Calculated properties

- CsCl-type LiAg: r²SCAN electron-phonon coupling parameter λep 0.41, percentage of the electron-phonon coupling constant λ from the three lowest branches 79 %, superconducting critical temperature Tc 0.15 K, superconducting Tc from anisotropic theory 0.18 K, critical temperature Tc estimated with McMillan's equation 0.20 K, Allen-Dynes superconducting critical temperature 0.21 K
- HfCo2Si2 in I4/mmm: PBEsol + spin-orbit coupling electron-phonon coupling parameter λep 0.22, percentage of the electron-phonon coupling constant λ from the three lowest branches 38 %, superconducting critical temperature Tc 0.00 K, superconducting Tc from anisotropic theory 0.00 K, renormalized Sommerfeld coefficient γ0(1 + λep) 6.3 mJ/(K² mol of formula units), N_↑(EF) + N_↓(EF) 0.44 per eV per atom
- Ni7Ge in Fm-3m: GGA-PBEsol electron-phonon mass enhancement parameter λ of minority-spin carriers 0.34, minority-spin transport electron-phonon coupling constant 0.37
- TbPtIn in P-62m: r²SCAN electron-phonon coupling parameter λep 0.73, percentage of the electron-phonon coupling constant λ from the three lowest branches 21 %, Tc (superconducting, no 4f moments) 3.3 K, SC transition temperature including gap anisotropy in the absence of 4f moments 3.8 K, McMillan Tc neglecting 4f magnetic moments 3.6 K, critical temperature Tc from the Allen–Dynes formula with the 4f electrons treated as nonmagnetic 3.7 K
- LaRhIr in Imma: r²SCAN electron-phonon coupling parameter λep 0.31, percentage of the electron-phonon coupling constant λ from the three lowest branches 20 %, superconducting critical temperature Tc 0.00 K, superconducting Tc from anisotropic theory 0.00 K, renormalized Sommerfeld coefficient γ0(1 + λep) 3.5 mJ/(K² mol of formula units), N_↑(EF) + N_↓(EF) 0.38 per eV per atom
- Co2Ni in P-3m1: GGA-PBEsol electron-phonon mass enhancement parameter λ of minority-spin carriers 0.42, minority-spin transport electron-phonon coupling constant 0.47
- LaIrIn5 in P4/mmm: PBEsol + spin-orbit coupling electron-phonon coupling parameter λep 0.27, percentage of the electron-phonon coupling constant λ from the three lowest branches 25 %, superconducting critical temperature Tc 0.00 K, superconducting Tc from anisotropic theory 0.00 K, renormalized Sommerfeld coefficient γ0(1 + λep) 7.3 mJ/(K² mol of formula units), N_↑(EF) + N_↓(EF) 0.35 per eV per atom
- Y2BiSb in R-3m: PBEsol + spin-orbit coupling electron-phonon coupling parameter λep 0.13, percentage of the electron-phonon coupling constant λ from the three lowest branches 27 %, superconducting critical temperature Tc 0.00 K, superconducting Tc from anisotropic theory 0.00 K, renormalized Sommerfeld coefficient γ0(1 + λep) 1.8 mJ/(K² mol of formula units), N_↑(EF) + N_↓(EF) 0.17 per eV per atom
- Cu2PSe4 in I-42m: r²SCAN electron-phonon coupling parameter λep 0.55, percentage of the electron-phonon coupling constant λ from the three lowest branches 33 %, superconducting critical temperature Tc 1.2 K, superconducting Tc from anisotropic theory 1.4 K, critical temperature Tc estimated with McMillan's equation 1.5 K, Allen-Dynes superconducting critical temperature 1.6 K
- EuAuGe in Imm2: GGA-PBEsol electron-phonon mass enhancement parameter λ of minority-spin carriers 0.27, minority-spin transport electron-phonon coupling constant 0.29
- AuSn in Pnma: r²SCAN electron-phonon coupling parameter λep 0.77, percentage of the electron-phonon coupling constant λ from the three lowest branches 27 %, superconducting critical temperature Tc 2.6 K, superconducting Tc from anisotropic theory 2.6 K, critical temperature Tc estimated with McMillan's equation 2.8 K, Allen-Dynes superconducting critical temperature 2.9 K [expt.: AuSn (B8_1, P63/mmc): superconducting temperature 1.25 K]
- YHf2N3 in P-3m1: r²SCAN electron-phonon coupling parameter λep 0.59, percentage of the electron-phonon coupling constant λ from the three lowest branches 19 %, superconducting critical temperature Tc 4.4 K, superconducting Tc from anisotropic theory 4.6 K, critical temperature Tc estimated with McMillan's equation 5.2 K, Allen-Dynes superconducting critical temperature 5.4 K
- SrAu2 in Imma: PBEsol + spin-orbit coupling electron-phonon coupling parameter λep 0.24, percentage of the electron-phonon coupling constant λ from the three lowest branches 27 %, superconducting critical temperature Tc 0.00 K, superconducting Tc from anisotropic theory 0.00 K, renormalized Sommerfeld coefficient γ0(1 + λep) 2.8 mJ/(K² mol of formula units), N_↑(EF) + N_↓(EF) 0.32 per eV per atom
- SrNi2Ge2 in I4/mmm: r²SCAN electron-phonon coupling parameter λep 0.82, percentage of the electron-phonon coupling constant λ from the three lowest branches 71 %, superconducting critical temperature Tc 3.4 K, superconducting Tc from anisotropic theory 3.7 K, critical temperature Tc estimated with McMillan's equation 3.8 K, Allen-Dynes superconducting critical temperature 4.0 K [expt.: superconducting temperature 0.87 K (ThCr2Si2 type, polycrystal, resistive transition midpoint, four-probe resistance)]
- Sr2PdAu3Al4 in P-4m2: r²SCAN electron-phonon coupling parameter λep 0.48, percentage of the electron-phonon coupling constant λ from the three lowest branches 34 %, superconducting critical temperature Tc 0.54 K, superconducting Tc from anisotropic theory 0.57 K, critical temperature Tc estimated with McMillan's equation 0.69 K, Allen-Dynes superconducting critical temperature 0.71 K
- ScRhIrSi2 in I-4m2: r²SCAN electron-phonon coupling parameter λep 0.35, percentage of the electron-phonon coupling constant λ from the three lowest branches 32 %, superconducting critical temperature Tc 0.11 K, superconducting Tc from anisotropic theory 0.17 K, critical temperature Tc estimated with McMillan's equation 0.12 K, Allen-Dynes superconducting critical temperature 0.12 K
- Sc3As2S in P-3m1: r²SCAN electron-phonon coupling parameter λep 0.25, percentage of the electron-phonon coupling constant λ from the three lowest branches 11 %, superconducting critical temperature Tc 0.00 K, superconducting Tc from anisotropic theory 0.00 K, renormalized Sommerfeld coefficient γ0(1 + λep) 5.1 mJ/(K² mol of formula units), N_↑(EF) + N_↓(EF) 0.29 per eV per atom
- MnAu2 in I4/mmm: GGA-PBEsol electron-phonon mass enhancement parameter λ of minority-spin carriers 0.18, minority-spin transport electron-phonon coupling constant 0.19
- Nb3Te in Pm-3n: r²SCAN electron-phonon coupling parameter λep 0.62, percentage of the electron-phonon coupling constant λ from the three lowest branches 17 %, superconducting critical temperature Tc 3.7 K, superconducting Tc from anisotropic theory 3.9 K, critical temperature Tc estimated with McMillan's equation 4.0 K, Allen-Dynes superconducting critical temperature 4.1 K [expt.: superconducting temperature 2.5 K (A15)]
- Zr5Sn3B in P6_3/mcm: r²SCAN electron-phonon coupling parameter λep 0.35, percentage of the electron-phonon coupling constant λ from the three lowest branches 20 %, superconducting critical temperature Tc 0.00 K, superconducting Tc from anisotropic theory 0.10 K, renormalized Sommerfeld coefficient γ0(1 + λep) 14 mJ/(K² mol of formula units), N_↑(EF) + N_↓(EF) 0.50 per eV per atom
- ζ′-Au5Sn: r²SCAN electron-phonon coupling parameter λep 0.58, percentage of the electron-phonon coupling constant λ from the three lowest branches 37 %, superconducting critical temperature Tc 0.84 K, superconducting Tc from anisotropic theory 0.86 K, critical temperature Tc estimated with McMillan's equation 0.96 K, Allen-Dynes superconducting critical temperature 0.99 K [expt.: superconducting temperature 1.1 K]
- ZrCuSiP in P4/nmm: r²SCAN electron-phonon coupling parameter λep 0.16, percentage of the electron-phonon coupling constant λ from the three lowest branches 8 %, superconducting critical temperature Tc 0.00 K, superconducting Tc from anisotropic theory 0.00 K, renormalized Sommerfeld coefficient γ0(1 + λep) 1.5 mJ/(K² mol of formula units), N_↑(EF) + N_↓(EF) 0.14 per eV per atom
- BaAuSn3 in I4mm: PBEsol + spin-orbit coupling electron-phonon coupling parameter λep 0.33, percentage of the electron-phonon coupling constant λ from the three lowest branches 34 %, superconducting critical temperature Tc 0.00 K, superconducting Tc from anisotropic theory 0.00 K, renormalized Sommerfeld coefficient γ0(1 + λep) 3.8 mJ/(K² mol of formula units), N_↑(EF) + N_↓(EF) 0.25 per eV per atom
- CaCu2Ge2 in I4/mmm: r²SCAN electron-phonon coupling parameter λep 0.31, percentage of the electron-phonon coupling constant λ from the three lowest branches 36 %, superconducting critical temperature Tc 0.00 K, superconducting Tc from anisotropic theory 0.00 K, renormalized Sommerfeld coefficient γ0(1 + λep) 4.5 mJ/(K² mol of formula units), N_↑(EF) + N_↓(EF) 0.29 per eV per atom